DFT results

r²SCAN predicts that Cl8H8S8SnZn7 [P1] has a crystal density of 2.77 g/cm3, an energy above the convex hull of competing phases of 20 meV/atom and a crystal binding energy relative to isolated atoms of 2.86 eV atom⁻¹.